Computed values

We ran r2SCAN with HSE06 band edges on Re on Al's site in InAl7N8 (Cm) (an ordered alloy, on the 4b site with 4 N neighbours at a mean 1.90 Å) (remark: such peaks were too low in GaN) and found that its luminescence peak if a centre of charge +1 captures a hole radiatively is 1.65 eV.

We ran r²SCAN on a Zn atom (bonded to 4 O; 2.54 Å from the defect) at interstitial H (charge -1; as a hydroxyl; nearest metals Zn at 2.5 Å, Zn at 2.7 Å, In at 2.8 Å, Zn at 2.8 Å and In at 3.1 Å) in amorphous ternary oxide containing indium and zinc in a mole ratio of 1 to 2 (remark: such values missed their lab check; a learned potential made the glass; it may ionize in a larger cell; metals trap two of the electrons, and in HSE06 such forms are almost never as stable as charge +1; includes a lasting rearrangement of the glass) and found that its C_Q(⁶⁷Zn) is 13.6 MHz and its electric-field-gradient (EFG) asymmetry η is 0.27.

When the reaction Si-O + HBr → Si-Br + H-O of one molecule with one Si-O bond in amorphous Hf2Si2O5N2 (at one 1.64 Å bond picked for a low transition state, with the attacked Si bonded to 4 O, and the leaving O to 2 Si at an angle of 135° to the bond, in the product) is calculated with r2SCAN+rVV10 (remark: a learned potential made the glass; other bonds change too; the molecule splits at another bond first), the Bader charge on Si at the site of attack is 3.12 e, the net Bader charge on the departing O is -1.48 e, the q_Bader(Br of the molecule) is -0.69 e and the Bader effective charge of the H atom that undergoes transfer is 0.64 e.

We ran r2SCAN ΔSCF on an O atom (neighbours Zn at 1.86 Å (which has 3 O), Zn at 1.95 Å (4 O), Zn at 1.96 Å (4 O), Zn at 2.08 Å (4 O)) in amorphous ternary oxide containing gallium and zinc in a mole ratio of 1 to 2 (quenched structure 6, no defects) (remark: not checked against measurements; a learned potential made the glass) and found that its O 1s core-level shift (CLS) from the mean O binding energy in the pristine film is -0.19 eV.

When Cl segregated to a substitutional site at the Σ5 (210)[001] STGB in fcc Cu (1 Cl atom per 0.14 nm² of GB, loaded normal to the GB at 0 K, lateral dimensions fixed, 30-site bicrystal, minimum width 3.6 Å, GB spacing 12 Å, strain relative to the clean bicrystal length, tension positive) is calculated with r²SCAN, the tensile stress at 0% strain is -11.5 GPa, the tensile stress at 3% strain is -8.4 GPa, the tensile stress at 6% strain is -5.8 GPa, the tensile stress at 9% strain is -2.9 GPa, the tensile stress at 12% strain is -2.0 GPa and the tensile stress at 15% strain is 1.2 GPa.

We ran PBEsol on the band of the bend of OH bonded to two Ga (one mode per cell) at the reacting site after the step O-GaMe2* + H2O → O-GaMe(OH)* + CH4 (earlier: GaMe3 binds at O-H and loses Me as CH4) on amorphous InGaZnO4 with a surface OH density of 6.9 nm⁻² (slab model with a cell area of 1.2 nm²) (remark: not checked against measurements; one small patch, and a learned potential made the glass; the product may have lower forms) and found that its out-of-plane IR intensity per cell is 27 km/mol.

We ran r2SCAN-D4/SMD//B3LYP-D4 on the reaction HOCl + SiH(GeH3)3 → HCl + SiH(GeH3)2(OGeH3) in aqueous solution (1 M undissociated species in pure water, implicit solvent only) (remark: checked against only a few measurements) and found that its Δ_rG(25 °C) is -316.1 kJ/mol.

When an N atom (bonded to H and 2 Si) of intact adsorbed SiMe3(NHSiMe3) on fluorinated monoclinic HfO2(001), with 7.6 bridging F per nm² (coverage 0.95 per nm²) is calculated with r2SCAN ΔSCF on r2SCAN+rVV10 geometries (remark: not checked against measurements; one of several forms of this termination; the surface is metastable, as it has a lower form), the core-level N 1s binding-energy shift relative to N bonded to H and 2 Si in gaseous SiMe3(NHSiMe3) is 0.04 eV, the initial-state part of the N 1s shift (relative to N bonded to H and 2 Si in gaseous SiMe3(NHSiMe3)) is 0.93 eV and the final-state (screening) part of the N 1s shift (relative to N bonded to H and 2 Si in gaseous SiMe3(NHSiMe3)) is -0.89 eV.

We ran HSE06//r2SCAN+rVV10 on the reaction OH(surface) + HCl(g) → Cl(surface) + H2O(g) on α-quartz SiO2(0001) with a geminal silanol density of 9.7 nm⁻², after 6.3 nm⁻² of surface OH was swapped for Cl (in-plane supercell area: 1.44 nm2) (remark: not checked against measurements; a rebuilt layer, which a real surface needn't reach) and found that its coverage-averaged reaction energy, 3.5 nm⁻² → this coverage is 0.39 eV.

When an O atom (neighbours Ga at 1.85 Å (which has 5 O), Ga at 1.92 Å (4 O), Ga at 1.96 Å (4 O); 2.35 Å from the defect) at an O vacancy holding one H (charge -1; as H on metal; the missing O was bonded to 3 Ga; nearest metals Ga at 1.5 Å, Ga at 1.7 Å, Ga at 2.0 Å, Ga at 3.1 Å and Ga at 3.3 Å) in amorphous Ga2O3 is calculated with r2SCAN ΔSCF (remark: not checked against measurements; a learned potential made the glass; metals trap two of the electrons; without the cell's charged background, about 0.2 eV higher per unit of positive charge), the O 1s core-level shift (CLS) from the mean O binding energy in the pristine film is -0.50 eV.

We ran rev-vdW-DF2 on the surface step SiH3CH3* → CH3* + SiH3* on Si-terminated tetragonal MoSi2(112) with a preadsorbed O coverage of 12.1 nm⁻² (periodic surface cell of 1.24 square nanometres) (remark: not checked against measurements; the surface itself rearranges; the layer rearranges into a higher form than its reference, and a lower one may exist; the layer has a lower arrangement that the search missed; may include a further rebuilding of the surface) and found that its ΔE_r (each adsorbed species calculated separately) is -0.58 eV.

We ran HSE06 on the Nb-vacancy pair (Nb_Zr–V_O) in monoclinic zirconia (P21/c) (charge -1, spin 1, on the O site with 4 Zr at a mean 2.21 Å, about C1 symmetry, nucleus: Nb with 6 O at 2.12 to 2.27 Å, part of the defect and with the most spin) and found that its ∫(ρ↑ − ρ↓) dV over the atom's Voronoi cell is 1.472 electrons, its s-projected spin magnetization within the atom's PAW sphere is 0.012 electrons, its p-projected spin magnetization within the atom's PAW sphere is 0.014 electrons and its integrated d spin density inside the atomic PAW sphere is 1.321 electrons.